Calculated properties

crystal	method	Hirshfeld charge on the Ti in the first product [e]	O-H distance (new bond in the second product) [Å]	O-H Mayer bond order (new bond in the second product)	Hirshfeld charge on the O in the second product [e]
gas-phase abstraction Ti(CH3CH(CH3)O)4 + OH → Ti(CH3CH(CH2)O)(CH3CH(CH3)O)3 + H2O	ωB97X-D3(BJ)	0.60	0.96	1.00	-0.33